First-principles data

## WMo (space group Imma)
WC results
D(E) averaged from about 0.2 eV below to about 0.2 eV above E<sub>F</sub>: 0.527 states/eV per atom

## manganese metal (space group Fm-3m)
DFT-LDA results
D(E) averaged from about 0.2 eV below to about 0.2 eV above E<sub>F</sub>: 1.393 states/eV per atom
Fermi velocity averaged over the Fermi surface: 4.303 10⁵ m/s
G<sub>Hill</sub>: 148.2 GPa
isotropic Young's modulus in the Voigt–Reuss–Hill (VRH) scheme: 389.2 GPa
stiffness matrix element C11: 474.5 GPa
stiffness matrix element C12: 283.9 GPa
lab value: Mn (α, I-43m): shear modulus 79.5 GPa, Young's modulus 198 GPa (298 K)

## Sr<sub>2</sub>MnPtO<sub>6</sub> (space group P4/mmm)
LDA (VWN) results
D(E) averaged from about 0.2 eV below to about 0.2 eV above E<sub>F</sub>: 0.603 states/eV per atom
spin polarization near the Fermi level: 28.86 %

## CoAgZn2 (space group P4/mmm)
PW91 results
remark: doubtful
D(E) averaged from about 0.2 eV below to about 0.2 eV above E<sub>F</sub>: 0.529 states/eV per atom

## ZrMoN<sub>2</sub> (space group P-3m1), +2% axial strain along [0001] at fixed cross-section
GGA-PBE results
D(E) averaged from about 0.2 eV below to about 0.2 eV above E<sub>F</sub>: 0.301 states/eV per atom

## vanadia (space group I4/mmm), lattice parameters set to Ta<sub>2</sub>O<sub>5</sub> values
GGA-PBE results
D(E) averaged from about 0.2 eV below to about 0.2 eV above E<sub>F</sub>: 0.370 states/eV per atom
largest local magnetic moment (spin contribution): 0.220 μ_B

## monostrontium ruthenate (space group P4/mbm)
GGA-PBE results
D(E) averaged from about 0.2 eV below to about 0.2 eV above E<sub>F</sub>: 0.454 states/eV per atom
largest local magnetic moment (spin contribution): 1.068 μ_B
lab value: SrRuO3 (perovskite, Pnma): ordered moment 1.4 μB (for Ru, neutron diffraction)

## NaLaTiNbO<sub>6</sub> (space group F-43m)
r²SCAN results
D(E) averaged from about 0.2 eV below to about 0.2 eV above E<sub>F</sub>: 0.207 states/eV per atom

## Li4BaMgSi2 (space group Pmm2), -3.6% biaxial strain in the (100) plane, other dimensions held
r²SCAN results
remark: doubtful
D(E) averaged from about 0.2 eV below to about 0.2 eV above E<sub>F</sub>: 0.103 states/eV per atom

## Ti<sub>2</sub>AgCu (space group P4mm)
DFT-LDA results
D(E) averaged from about 0.2 eV below to about 0.2 eV above E<sub>F</sub>: 0.558 states/eV per atom
Fermi velocity averaged over the Fermi surface: 3.948 10⁵ m/s

## cobalt diiodide, sheet, lattice parameters set to FeI<sub>2</sub> values
GGA-PBEsol results
remark: doubtful
D(E) averaged from about 0.2 eV below to about 0.2 eV above E<sub>F</sub>: 0.984 states/eV per atom

## IrWO5 (space group Amm2), -1% uniaxial strain along [010]
r²SCAN results
D(E) averaged from about 0.2 eV below to about 0.2 eV above E<sub>F</sub>: 0.233 states/eV per atom
ΔE vs. the undeformed cell: 1.804 meV per atom
longitudinal stress in uniaxial tension (+) or compression (−): -4.313 GPa